Crystal  Space group  System  Method  Remark  Result
CsNa2TaS4  I-42m  -  GGA-PBEsol  -  ΔHf -1.19 eV per atom
Cu2Sb2Se5  C2/m  2D sheet, 2L  HSE06+D3(BJ)  -  work function Φ 5.82 eV
1T-TiS2  P-3m1  Ba substituting for Ti, 11.1% Ba  rVV10  -  density of states N(E) averaged over approximately EF ± 0.4 eV 0.272 states/eV per atom
CaTiF6  C2/m  (010)-oriented surface, 11.6 Å slab  GGA-PBEsol  -  E_vac − E_CBM 4.83 eV
Ir2BiO6  P-31m  neutral Bi self-interstitial (Bi_i), 27 atoms per supercell  r²SCAN  not the ground state  density of states N(E) averaged over approximately EF ± 0.4 eV 0.453 states/eV per atom; spin polarisation in the vicinity of the Fermi level -28.35 %; net spin magnetisation per cell 4.001 μB; maximum local spin moment 0.526 μB
Nb14WRh  Cmmm  neutral Nb monovacancy (V_Nb) (site 4 of 6), 32-atom supercell, elemental reference states  BEEF-vdW  doubtful: it includes the strain energy of another functional's geometry  defect formation energy 3.26 eV
Co4AsSb3  Pmm2  neutral Co-on-Sb antisite (site 2 of 3), 32-atom cell  GGA-PBEsol  -  density of states N(E) averaged over approximately EF ± 0.4 eV 0.836 states/eV per atom; spin polarisation in the vicinity of the Fermi level -13.10 %; net spin magnetisation per cell 3.533 μB; maximum local spin moment 1.969 μB
FePtPd2Ni4  Pmmm  neutral antisite Pt on the Pd sublattice (Pt_Pd), 32 atoms per supercell  PBEsol+DMFT  -  maximum long-time d-shell magnetic moment in the paramagnetic phase 2.740 μB; max. d-shell μ_inst 2.900 μB
V2AlC MAX phase  P63/mmc  Mn substituting for V, 1 in 16  HSE  -  substitution energy E_sub 3.08 eV
V9Ir  C2/m  -  r²SCAN+rVV10  -  calculated bandgap energy 0.00 eV
ε-FeSi  P213  Sc substituting for Fe, 1 in 32  SevenNet-l3i5+D3(BJ) (machine-learned potential)  -  substitution energy E_sub 0.80 eV
In3GaAl3P7  Imm2  -  r²SCAN  -  lattice parameter a 3.992 Å; lattice parameter b 3.995 Å; c 39.68 Å